Calculations on the (010) surface of IrPtSi2 in P21/m (7.2 Å film) with PBE yield a specific surface energy of 1.84 J/m^2.

Calculations on a (101)-oriented surface of Ru2LaSi2 in I4/mmm (7.8 Å film) with PBE yield a specific surface energy of 1.96 J/m^2.

Calculations on a (100)-oriented surface of TiAl3-type Pd3V (5.7 Å film) with PBEsol yield a specific surface energy of 2.27 J/m^2.

With PBEsol, we obtain for a (11-20)-oriented surface of Lu2PBi in R-3m (4.0 Å film) a specific surface energy of 1.02 J/m^2.

With RPBE, we obtain for the (100) surface of ZrNiGe2 in Pmn21 (5.9 Å film) (remark: doubtful: it includes the strain energy of another functional's geometry) a specific surface energy of 0.92 J/m^2.

With PET-OMat-S (machine-learned potential), we obtain for the (110) surface of TaRuNiAl in P4mm (8.4 Å film) a specific surface energy of 1.89 J/m^2.

With LAK, we obtain for a (111)-oriented surface of pyrite-type magnesium ditelluride in Pa-3 (4.1 Å film) (remark: doubtful: it includes the strain energy of another functional's geometry) a specific surface energy of 0.77 J/m^2.

With PBE, we obtain for a (110)-oriented surface of NiPtGeSi in P4mm (9.5 Å film) a specific surface energy of 0.64 J/m^2.